NaIrF6 (R-3m, no. 166) / DFT-PBEsol / average volume per atom: 13.6 Å3/atom
Ir3PtCu (R3m, no. 160), 2.5 GPa / DFT-r2SCAN / average volume per atom: 14.0 Å3/atom
CaCu2In2S5 (P1, no. 1) / DFT-PBEsol / average volume per atom: 22.3 Å3/atom
InB4P3Sb2 (R3m, no. 160) / vdW-DF2 / average volume per atom: 18.1 Å3/atom
CH7P7O4 (Pc, no. 7), (100) plane strained biaxially by +2% / r²SCAN+D3(BJ)-ATM / average volume per atom: 15.0 Å3/atom
TaW3Mo4Ru4Pt4 (Immm), -3% biaxial strain in the (001) plane / DFT-HSE06 / average volume per atom: 14.3 Å3/atom
Ni7PdAl4 (Pm, no. 6) / MACE-MPA-0 (machine-learned potential) / average volume per atom: 11.9 Å3/atom
LaTeO (Cmce, no. 64), (001) plane strained biaxially by +1.5% / SevenNet-l3i5 (machine-learned potential) / average volume per atom: 24.2 Å3/atom